First-principles data

r2SCAN meta-GGA predicts that Ba2CP2Br2 (C2/m) has a mean distance from P to its nearest neighbour of 1.636 Å.
r2SCAN meta-GGA gives Al$_2$AsGe$_2$PSr$_4$ (Pm, No. 6) a mean distance from P to its nearest neighbour of 2.276 Å and a mean distance from As to its nearest neighbour of 2.364 Å.